{"compound": "KLaFe₂O₆", "space_group": "P4/mmm, tetragonal", "system": "neutral antisite lanthanum on the potassium sublattice, calculated in a cell of 40 atoms", "method": "r2SCAN meta-GGA", "mean outward shift of the defect site's first shell of neighbours [Å]": -0.089, "largest shift of a host atom [Å]": 0.120}
{"compound": "SrLu₂O₄", "space_group": "Cmcm, orthorhombic", "system": "neutral antisite lutetium on the strontium sublattice, calculated in a cell of 28 atoms", "method": "r2SCAN meta-GGA", "mean outward shift of the defect site's first shell of neighbours [Å]": -0.193, "largest shift of a host atom [Å]": 0.263}
{"compound": "Fe₃Co₄Ga", "space_group": "P4/mmm, tetragonal", "system": "neutral antisite gallium on the cobalt sublattice, calculated in a cell of 32 atoms", "method": "r2SCAN meta-GGA", "mean outward shift of the defect site's first shell of neighbours [Å]": 0.024, "largest shift of a host atom [Å]": 0.089}
{"compound": "PbCdSn₂Se₄", "space_group": "P2/m, monoclinic", "system": "neutral antisite tin on the cadmium sublattice, calculated in a cell of 32 atoms", "method": "r2SCAN meta-GGA", "mean outward shift of the defect site's first shell of neighbours [Å]": 0.086, "largest shift of a host atom [Å]": 0.120}
{"compound": "MgAu₅Ag₂", "space_group": "C2/m, monoclinic", "system": "neutral magnesium-site vacancy, calculated in a cell of 32 atoms", "method": "r2SCAN meta-GGA", "mean outward shift of the defect site's first shell of neighbours [Å]": -0.030, "largest shift of a host atom [Å]": 0.034}
{"compound": "Si7C", "space_group": "I-42m", "system": "neutral Si vacancy (site 1 of 3), 32-atom cell", "method": "r2SCAN meta-GGA", "mean outward shift of the defect site's first shell of neighbours [Å]": -0.003, "largest shift of a host atom [Å]": 0.041}
{"compound": "Ca2Pd4Ga3Sb", "space_group": "P-4m2", "system": "neutral Ca vacancy, 30-atom cell", "method": "r2SCAN meta-GGA", "mean outward shift of the defect site's first shell of neighbours [Å]": -0.010, "largest shift of a host atom [Å]": 0.089}
{"compound": "AuInTe₂", "space_group": "Pbcn, orthorhombic", "system": "neutral tellurium-site vacancy, calculated in a cell of 32 atoms", "method": "r2SCAN+D3(BJ)", "mean outward shift of the defect site's first shell of neighbours [Å]": -0.545, "largest shift of a host atom [Å]": 0.993}
{"compound": "Pd₃NiSi₄", "space_group": "Pm, monoclinic", "system": "neutral palladium-site vacancy (site 3 of 3), calculated in a cell of 32 atoms", "method": "r2SCAN meta-GGA", "mean outward shift of the defect site's first shell of neighbours [Å]": -0.088, "largest shift of a host atom [Å]": 0.281}
{"compound": "ordered Cs₀.₅Na₂.₅Bi", "space_group": "P3m1, trigonal", "system": "neutral sodium-site vacancy (next to 4 Bi, 1 Cs and 6 Na), calculated in a cell of 32 atoms", "method": "DFT (PBEsol)", "mean outward shift of the defect site's first shell of neighbours [Å]": -0.179, "largest shift of a host atom [Å]": 0.691}
{"compound": "Y₃Sc₃In₂N₈", "space_group": "Pm, monoclinic", "system": "neutral indium-site vacancy (site 2 of 2), calculated in a cell of 32 atoms", "method": "r2SCAN meta-GGA", "mean outward shift of the defect site's first shell of neighbours [Å]": 0.132, "largest shift of a host atom [Å]": 0.167}
{"compound": "Ti₃VC₂P₂", "space_group": "P3m1, trigonal", "system": "neutral antisite phosphorus on the carbon sublattice (next to 3 Ti and 3 V), calculated in a cell of 32 atoms", "method": "r2SCAN meta-GGA", "mean outward shift of the defect site's first shell of neighbours [Å]": 0.157, "largest shift of a host atom [Å]": 0.228}